DFT results

We ran PBEsol on SrPbO3 (space group I4/mcm) (remark: doubtful: the gap is so narrow that the bands may be inverted) and found that its orientationally averaged effective hole mass (harmonic average) is 0.605 mₑ.

We ran PW91 on HfSn2SiO8 (space group P3m1) and found that its orientationally averaged effective hole mass (harmonic average) is 2.877 mₑ.

When SnCSi2O8 (space group Imm2) is calculated with WC (remark: doubtful), the orientationally averaged effective hole mass (harmonic average) is 1.755 mₑ.

We ran LDA on BiSeBr (space group Pnma) (using the BiSeI cell parameters) and found that its orientationally averaged effective hole mass (harmonic average) is 1.028 mₑ.

When Zn5Se2Te3 (space group Cm) is calculated with r²SCAN+D4, the orientationally averaged effective hole mass (harmonic average) is 0.255 mₑ.

We ran LDA on ZnCd2Se2Te (space group P3m1) (remark: doubtful: the gap is so narrow that the bands may be inverted) and found that its orientationally averaged effective hole mass (harmonic average) is 0.085 mₑ.

We ran PBE+D3(BJ)+U on Mg3Zn2O5 (space group R-3m) (remark: doubtful) and found that its orientationally averaged effective hole mass (harmonic average) is 1.277 mₑ.

We ran PBE+D3(BJ) on WMo3S6Se2 (space group P-6m2) (+2.25% [11-20] uniaxial strain) and found that its orientationally averaged effective hole mass (harmonic average) is 0.748 mₑ, its strain energy is 5.425 meV/atom and its σ (uniaxial, tension positive) is 4.368 GPa.

When 15R-SiC is calculated with GFN1-xTB (tight binding), the orientationally averaged effective hole mass (harmonic average) is 1.012 mₑ. As measured, SiC (phase not stated) has a hole mass of 1 m_e.

We ran LDA on rutile TiO2 (space group P42/mnm) and found that its orientationally averaged effective hole mass (harmonic average) is 2.704 mₑ. When TiO2 (anatase, I41/amd) is measured, the hole mass is 0.8 m_e.

We ran r²SCAN+rVV10 on Hf3S5Se (space group P3m1) and found that its orientationally averaged effective hole mass (harmonic average) is 0.329 mₑ.

When HfZr3O8 (space group P-42m) is calculated with r²SCAN+D3(BJ) (remark: doubtful), the orientationally averaged effective hole mass (harmonic average) is 1.533 mₑ.

We ran PBE on Mg4HfSiO8 (space group C2/m) (remark: doubtful) and found that its orientationally averaged effective hole mass (harmonic average) is 3.339 mₑ.

When monoclinic NaOH (space group P21/m) ((010) plane strained biaxially by +2.25%) is calculated with PBE (remark: doubtful), the orientationally averaged effective hole mass (harmonic average) is 1.360 mₑ.

When RbK5Cl6 (space group C2/m) ((100) plane strained biaxially by +1.5%) is calculated with PBE+D3, the orientationally averaged effective hole mass (harmonic average) is 1.813 mₑ, the strain energy is 1.125 meV/atom and the ⟨σ∥⟩ (tension positive) is 0.353 GPa.

When CdZnSe2 (space group P3m1) is calculated with PBEsol, the orientationally averaged effective hole mass (harmonic average) is 0.198 mₑ.

We ran PBEsol on YGaAl2N4 (space group C2/m) (+0.5% uniaxial strain along [100]) and found that its orientationally averaged effective hole mass (harmonic average) is 0.451 mₑ, its strain energy is 0.301 meV/atom and its σ (uniaxial, tension positive) is 2.024 GPa.

We ran PBEsol on CsCaH3 (space group Pm-3m) (-1% biaxial strain in the (111) plane) and found that its orientationally averaged effective hole mass (harmonic average) is 0.691 mₑ.

When LaAlO3 (space group Imma) is calculated with PBE+D3, the orientationally averaged effective hole mass (harmonic average) is 1.560 mₑ.

We ran GLLB-SC on CdZn3S2Se2 (space group P3m1) (-1.2% biaxial strain in the (0001) plane) and found that its orientationally averaged effective hole mass (harmonic average) is 0.426 mₑ.

We ran PBE on Sr2ZrTiO6 (space group I4/m) ((110) plane strained biaxially by -3%) (remark: doubtful) and found that its orientationally averaged effective hole mass (harmonic average) is 2.125 mₑ.

When matlockite-type CaFCl is calculated with GLLB-SC (remark: doubtful), the orientationally averaged effective hole mass (harmonic average) is 1.957 mₑ.

When VCoSi (space group F-43m) ((001) plane strained biaxially by -1%) is calculated with PBE, the orientationally averaged effective hole mass (harmonic average) is 0.682 mₑ, the strain energy is 2.943 meV/atom and the ⟨σ∥⟩ (tension positive) is -3.561 GPa.

When BaAl2HfO6 (space group P4/mmm) is calculated with LDA (VWN), the orientationally averaged effective hole mass (harmonic average) is 2.172 mₑ.

When GaB4P5 (space group Cm) (+2.4% biaxial strain in the (001) plane) is calculated with GFN1-xTB (tight binding), the orientationally averaged effective hole mass (harmonic average) is 0.204 mₑ, the strain energy is 12.95 meV/atom and the ⟨σ∥⟩ (tension positive) is 6.007 GPa.

When SnGeS2 (space group Pmc21) is calculated with rev-vdW-DF2, the orientationally averaged effective hole mass (harmonic average) is 0.784 mₑ, the isotropic shear modulus μ (Hill approximation) is 22.74 GPa, the Young's modulus (Voigt–Reuss–Hill average) is 55.62 GPa and the νH is 0.223.

When LuSi2NbO8 (space group I-4m2) is calculated with r2SCAN, the orientationally averaged effective hole mass (harmonic average) is 2.352 mₑ.

When wurtzite AlSb (space group P63mc) ((11-20) plane strained biaxially by -0.5%) is calculated with AM05, the orientationally averaged effective hole mass (harmonic average) is 0.222 mₑ, the strain energy is 0.508 meV/atom and the ⟨σ∥⟩ (tension positive) is -0.555 GPa. Measurements on unstrained AlSb (F-43m) find a hole mass of 0.4 m_e (mean value).

We ran PBEsol on NaYF4 (space group R-3m) (remark: doubtful) and found that its orientationally averaged effective hole mass (harmonic average) is 2.190 mₑ.

We ran PBE on anti-K2NiF4-type Ca4P2O (biaxially strained by +2.25% in the (110) plane, cell otherwise fixed) and found that its orientationally averaged effective hole mass (harmonic average) is 0.531 mₑ.

We ran optB88-vdW on GaAlN2 (space group P3m1) and found that its orientationally averaged effective hole mass (harmonic average) is 0.622 mₑ.

We ran PBE on Al4GaP4Sb (space group Cm) ((001) plane strained biaxially by -1.5%) and found that its orientationally averaged effective hole mass (harmonic average) is 0.330 mₑ, its strain energy is 4.058 meV/atom and its ⟨σ∥⟩ (tension positive) is -1.933 GPa.